DFT results

- TiTa2Mn (No. 123): DFT-HSE06 (remark: without LO-TO splitting) highest zone-center phonon frequency 284 cm⁻¹
- SrAgIn2 (No. 160): DFT-r2SCAN computed band gap 0.0 eV
- Zr5Mo (No. 12): DFT-r2SCAN lowest optical phonon at the zone centre (negative if imaginary) -32.69 cm⁻¹
- silicon disulfide (No. 33), under biaxial strain of -0.75% in the (001) plane: HISS lowest optical phonon at the zone centre (negative if imaginary) 96.28 cm⁻¹
- Bi2Sn3As6 (No. 160): r2SCAN+SOC density of states within about 0.4 eV of the Fermi level 0.262 states/eV per atom
- gallium nitride, +1.2% uniaxial strain parallel to [1-100]: GFN1-xTB (tight binding) energy relative to the unstrained cell 0.850 meV/atom, uniaxial stress, positive in tension 1.746 GPa
- CuAgZnGeS4 (No. 82): GAM hole mass (harmonic mean over directions) 0.511 m_e, shear modulus (Hill average) 25.33 GPa, Young's modulus (Hill average) 65.68 GPa, elastic constant C11 76.72 GPa, elastic constant C12 43.74 GPa
- Mg5Y (No. 65): MS-PBEl volume 25 Å³ per atom
- Ni2Ru3 (R-3m): MACE-MPA-0 (machine-learned potential) elastic constant C44 105.8 GPa, Poisson's ratio (Hill average) 0.286, longitudinal speed of sound in a polycrystal 6.178 km/s, transverse speed of sound in a polycrystal 3.385 km/s, elastic Debye temperature 479.2 K
- TaNb3AsBi3 (No. 25), -1.2% uniaxial strain parallel to [010]: DFT-PBEsol volume 21 Å³ per atom
- La2Co4ZnGe3 (P-4m2): TPSS computed band gap 0.0 eV
- V2W3 (R-3m): DFT-r2SCAN resistivity from phonons at 300 K (in the basal plane) 5.963 μΩ cm, resistivity from phonons at 300 K (along c) 6.980 μΩ cm, electron-phonon coupling constant λ 0.201, electrons' mean free path at 300 K 16.73 nm
- HfTa3Cr8 (No. 115): DFT-PBEsol lowest optical phonon at the zone centre (negative if imaginary) 111.0 cm⁻¹
- Ag5Sn (P-62m): DFT-r2SCAN (remark: without LO-TO splitting) highest zone-center phonon frequency 154 cm⁻¹
- Ba2AgCuAs2 (No. 187): SevenNet-0 (machine-learned potential) elastic constant C44 17.72 GPa, Poisson's ratio (Hill average) 0.319, longitudinal speed of sound in a polycrystal 3.334 km/s, transverse speed of sound in a polycrystal 1.720 km/s, elastic Debye temperature 190.3 K
- ScAl2N3 (No. 119), +1% uniaxial strain parallel to [001]: mBJ computed band gap 3.7 eV